Calculated properties

Compound & Case & Method & Remark & Result \\
\hline
W(110) with 5.3 Cl/nm² on the terrace & etch step *WOCl3 + *Cl → WOCl4(g) (the W is an adatom, and takes Cl from the terrace), 1.13 nm² slab cell & r²SCAN+rVV10 & - & ΔZPE of the barrier -0.01 eV; zero-point vibrational energy correction to the reaction energy, final state the separated products -0.02 eV \\
bare MgO(100) & ligand transfer O* + SOCl2 → O-SOCl* + Cl*, which hands Cl to a top Mg atom (originally bonded to 5 O), 1.41 nm² cell & r²SCAN+rVV10 & its electronic state is in doubt; the saddle may be that of another motion & zero-point correction to the activation barrier from the adsorbed state 0.00 eV; zero-point vibrational energy correction to the TS energy, with separated reactants as the zero of energy -0.03 eV \\
2×2 Ga adatom structure of clean GaN(0001) & reaction N2H4(g) → NH2* + NH2* (dissociative adsorption; NH2 goes to the Ga rest atom and NH2 to the Ga adatom) at an adatom and the nearest rest atom (bare Ga and bare Ga), in-plane supercell area 1.05 nm² & r²SCAN+rVV10 & - & zero-point energy correction to the activation energy from the adsorbed state -0.11 eV; ZPE correction to the apparent activation barrier, measured from the separated reactants -0.02 eV; zero-point energy correction to the adsorption energy before reaction 0.09 eV; ZPE(product) − ZPE(separated reactants) -0.03 eV \\
α-cristobalite SiO2(101) with 4.9 Si-CH3 per nm² & etch step (*O)3Si(CH3) + HCl(g) → (*O)3SiCl + CH4(g) (HCl replacing CH3), A_cell = 1.63 nm² & r²SCAN+rVV10 & - & ZPE correction to the activation energy from the adsorbed state 0.01 eV; change in zero-point energy from the separated reactants to the transition state 0.06 eV; ZPE correction to the reactant adsorption energy 0.05 eV; change in zero-point energy from isolated reactants to isolated products 0.07 eV \\
amorphous HfF4 & ligand transfer F* + Si(CH3)4 → CH3* + SiF(CH3)3, which hands CH3 to a top Hf atom (originally bonded to 6 F), 1.39 nm² slab cell & r²SCAN+rVV10 & one site of one small amorphous model & zero-point correction to the activation barrier from the adsorbed state 0.00 eV; zero-point vibrational energy correction to the TS energy, with separated reactants as the zero of energy 0.00 eV; zero-point correction to the adsorption energy before reaction 0 eV; change in zero-point energy from the separated reactants to the separated products -0.04 eV \\
bare Pt(111) & reaction RuO4 → RuO3* + O* (dissociative adsorption), 1.07 nm² cell & r²SCAN+rVV10 & a structure isn't fully relaxed & zero-point energy correction to the activation energy from the adsorbed state -0.02 eV \\
fluorinated wurtzite ZnO(10-10) with 11.9 F/nm² & ligand transfer F* + Zn(C2H5)2 → C2H5* + ZnF(C2H5), which hands C2H5 to a top Zn atom (originally bonded to 4 F and 1 O), 1.34 nm² slab cell & r²SCAN+rVV10 & its electronic state is in doubt; other bonds change too; the saddle may be that of another motion; the surface is metastable, as it has a lower form & zero-point correction to the activation barrier from the adsorbed state 0.01 eV \\
Ru(0001) with 4.0 Cl per nm² on its terrace & etch step *RuCl2 + *Cl → RuCl3(g) (the Ru is an adatom, and takes Cl from the terrace), 1.01 nm² cell & r²SCAN+rVV10 & a structure isn't fully relaxed; other bonds change too & ΔZPE of the barrier -0.03 eV \\
Si(100)-(2×1), with one H on each dimer atom & etch step (*Si)2SiF2 + HF(g) + HF(g) → (*Si)SiF3 + *SiH + HF(g) (HF breaking the Si-Si back bond, with a second HF as the proton's relay; once the site has reacted with 1 HF), 1.18 nm² cell & r²SCAN+rVV10 & other bonds change too & zero-point correction to the activation barrier from the adsorbed state -0.17 eV; zero-point vibrational energy correction to the TS energy, with separated reactants as the zero of energy -0.03 eV; change in zero-point energy from the separated reactants to the separated products 0.03 eV \\
Cu(100) with 3.9 F/nm² on the terrace & etch step *CuF + *F → CuF2(g) (the Cu is an adatom, and takes F from the terrace), 1.01 nm² slab cell & r²SCAN+rVV10 & - & ΔZPE of the barrier -0.01 eV \\
Si(001)-(2×1):H surface, apart from the reacting sites & reaction PH2* + H* → PH* + H2(g) (elimination from an adsorbed fragment; the group's H leaves with the other site's H, and its P atom bonds to that site) at neighbouring atoms of two dimers in one row (Ge-PH2 and Ge-H), in-plane supercell area 2.36 nm² & r²SCAN+rVV10 & - & ZPE correction to the barrier -0.13 eV; change in zero-point energy on reaction to the separated products -0.15 eV \\
anatase TiO2(001) ALD starting surface with 4.7 terminal hydroxyls (OH) per nm² & reaction O-Ti(NMe2)3* + H2O → O-Ti(NMe2)2(OH)* + HNMe2 (co-reactant's ligand exchange; following O-H* + Ti(NMe2)4 → O-Ti(NMe2)3* + HNMe2; the grafted Ti is bonded to one O of the surface), in-plane supercell area 1.28 nm² & r²SCAN+rVV10 & - & zero-point energy correction to the activation energy from the adsorbed state -0.11 eV; ZPE correction to the apparent activation barrier, measured from the separated reactants -0.01 eV; zero-point energy correction to the adsorption energy before reaction 0.10 eV; zero-point correction to ΔE_rxn, from the separated reactants to the separated products 0.07 eV \\